Task: estimate the one-shot HSE06 on r2SCAN+rVV10 orbitals and geometries result for an unsupported (111) nanosheet comprising 5 cationic layers of orthorhombic Pca21-Hf₀.₅Zr₀.₅O₂ (polar along c, Hf and Zr ordered in alternate layers, after adsorption of 3 NH₃ on each face of the 45 Å² cell) (remark: not checked against measurements; sensitive to the arrangement of H; the k-mesh can miss a band edge).
Answer: electron affinity from the bulk CBM at the positive polar surface -1.09 eV and electron affinity of the P− face measured from the bulk EC 0.24 eV

Task: estimate the DD-PBE0 on HSE06 geometries result for a substitutional Cr impurity at the Si site in beta-Si₃N₄ (charge -1, spin 3/2, about Cs symmetry, nucleus: Si with 4 N at 1.66 to 1.74 Å, 2.97 Å from the atom with the most spin, mean of 2 alike).
Answer: Voronoi spin population of the atom 0.020 electrons

Task: estimate the r2SCAN+rVV10 result for the reaction SiCl4 → SiCl3* + Cl* on dried amorphous SiO2, with strained, exposed Si and 1.4 free OH per nm² (1.45 nm² cell) (remark: not checked against measurements; one patch of a glass that a learned potential made; the slab has a lower form).
Answer: reaction energy before product desorption, relative to the separated reactants -3.35 eV

Task: estimate the rev-vdW-DF2 result for Ru(c-C(CHCH₃)CHCHCHCHCH)* → Ru* + c-C(CHCH₃)CHCHCHCHCH* on Ru(10-11) (remark: close to its periodic image, so may depend on the cell's size).
Answer: r(Ru···C) of the scissile bond in the transition structure 3.32 angstrom, magnitude of the TS imaginary frequency with the slab atoms held fixed 48 cm-1, Bader charge on the adsorbate in the transition state (net) -0.67 e and ZPE(TS) − ZPE(reactant state) -0.01 eV

Task: estimate the ωB97X-D3(BJ) result for gaseous HfF4(C2H4)⁻ (doublet, anion of: (ethylene)tetrafluorohafnium).
Answer: shortest Hf–F bond length (central atom to ligand) 1.969 angstrom, maximum centre-to-ligand Hf–F distance 1.990 angstrom, shortest Hf–C bond length (central atom to ligand) 2.429 angstrom, maximum centre-to-ligand Hf–C distance 2.436 angstrom, smallest C2H4-Hf-F angle 85 degrees and largest C2H4-Hf-F angle 124 degrees

Task: estimate the PBEsol on r2SCAN geometries result for Zn_i in a-SiCN:H ([H] = 39 at.%) (averaged over the lowest-energy site in each cell) (remark: not checked against measurements; the glass is a bond-switching model).
Answer: ε(2+/0) − Ev 0.73 eV

Q: What does B3LYP-D4/C-PCM give for the first transition state in the aqueous cleavage of the Si-O bond of Si(OSi(OH)3)2F-OSi(OH)3 (a cluster model of SiO2) by F⁻ (3 further explicit waters, etchant at 1 mol/L, associative path; at this point: Si-F forms)?
A: The Si–O_LG distance (LG: leaving group) is 1.639 angstrom, the imaginary frequency (absolute value) is 157 cm-1, the Si-F distance (forming bond) is 2.080 angstrom and the entering group–reaction centre–leaving group angle is 85 deg.

Q: What does PBEsol (partly with r2SCAN force constants) + T-matrix and Boltzmann transport give for interstitial W in cubic diamond (C) (charge q = 0, n_def = 1×10²⁰ cm⁻³) (remark: the same calculation in r2SCAN missed its lab check; from a small supercell, whose images affect the defect strongly)?
A: The phonon thermal conductivity degradation (T = 300 K) is 85 % and the increase in thermal resistivity at 300 K is 2.5 m K/kW.

Task: estimate the DD-r2SCAN result for a substitutional Sn impurity at the Zr site in baddeleyite (ZrO₂) (lowest-energy structure taken separately for each charge) (remark: not checked against measurements).
Answer: ε(1+/0) − Ev 0.67 eV, pressure derivative of the (+1/0) level position above the valence-band maximum -4 meV/GPa and pressure coefficient of EC − ε(+1/0) 6 meV/GPa

Task: estimate the HSE06-D3(BJ)//r2SCAN+rVV10 result for the etch step H2O2(g) → H2O (near the surface, with no covalent bond to it) + O (on the site's own Si and its neighbour Si), with the surface's Si-Si parted (the first reaction of H2O2 near the Si-Si back bond of (*O)(*Si)(*SiH)SiH; O inserted in one of its back bonds) on H-terminated Si(100)-(2×1), one H per dimer atom (A = 1.18 nm² per surface cell) (remark: r2SCAN+rVV10 missed its lab check on barriers; another bond may react more easily).
Answer: activation energy from the adsorbed state 0.90 eV, saddle-point energy relative to the separated reactants 0.59 eV, reverse reaction barrier 6.24 eV and maximum energy climb along the reaction path, from any state to a later one 0.90 eV

Task: estimate the HSE06-D3(BJ)//r2SCAN+rVV10 result for the etch step *Ti + *OH + HF(g) → *Ti-F + H2O(g) (HF turning OH into H2O; once the site has reacted with 1 HF) on bare anatase TiO₂(101) (A = 1.16 nm² per surface cell) (remark: not checked against measurements; the barrier may be largely the molecule's release from another site).
Answer: activation energy from the adsorbed state 0.37 eV, saddle-point energy relative to the separated reactants -0.34 eV and energy barrier of the back reaction from the adsorbed products 0.63 eV

Task: estimate the ωB97M-V//ωB97X-D3(BJ) result for the gas-phase dissociation TaCl2⁺ → TaCl⁺ + Cl (remark: not checked against measurements).
Answer: energy of dissociation at 0 K 4.81 eV